First-principles data

PBEsol predicts that the magnesium nickel antimonide MgNi$_{2}$Sb (Fm$\bar{3}$m, #225) has a formation enthalpy of -0.25 eV atom⁻¹.